compound & symmetry & system & method & result \\
\hline
PdCoSe2 & R-3m & -1.2% biaxial strain in the (0001) plane & PBE & mean density of states in a window of roughly ±0.2 eV centred on E$_{F}$ 0.862 states/eV per atom; average v$_{F}$ 2.506 10⁵ m/s; energy relative to the unstrained structure 1.851 meV atom⁻¹; average in-plane stress (tensile positive) -1.346 GPa \\
ordered KTa$_{0.5}$Nb$_{0.5}$O$_{3}$ & P4/mmm, No. 123 & shear strain of +3% between the [110] and [001] directions & PBE & theoretical minimum direct band gap 1.907 eV \\
Mo$_{6}$Cu$_{7}$ & R$\bar{3}$m, No. 166 & - & MACE-MPA-0 (machine-learned potential) & K$_{0}$ 251 GPa \\
AuSbSe$_{2}$ & R3m, No. 160 & - & r2SCAN & mean density of states in a window of roughly ±0.2 eV centred on E$_{F}$ 0.521 states/eV per atom; average v$_{F}$ 7.215 10⁵ m/s \\